Task: estimate the GFN1-xTB (tight binding) result for B1 PbTe (+0.75% biaxial strain in the (001) plane).
Answer: total energy per atom referenced to zero strain 3.242 meV atom⁻¹ and mean in-plane stress (negative in compression) 2.208 GPa